First-principles data

Crystal & Symmetry & Case & Functional & Remark & Isotropic ⁶⁹Ga hyperfine coupling a [MHz] & Axial ⁶⁹Ga hyperfine coupling b (A∥ = a + 2b) [MHz] \\
\hline
wurtzite GaN & P63mc & As on N's site next to As on N's site, charge +1, spin 1/2, about Cs symmetry, nucleus: Ga with 3 N at 1.92 to 1.93 Å and 1 As at 2.28 Å, 2.28 Å from the atom with the most spin, mean of 2 alike & DD-PBE0 on HSE06 geometries & the isotropic part lacks core polarization & -24.6 & -1.13 \\
β-gallia & - & Al substituting for Ga neighboring Li substituting for Ga, charge 0, spin 1, on the Ga site with 4 O at a mean 1.84 Å and the Ga site with 6 O at a mean 2.00 Å, about C1 symmetry, nucleus: Ga with 4 O at 1.81 to 1.90 Å, 4.69 Å from the atom with the most spin & PBEsol on HSE06 geometries & the isotropic part lacks core polarization & -35.9 & 0.72 \\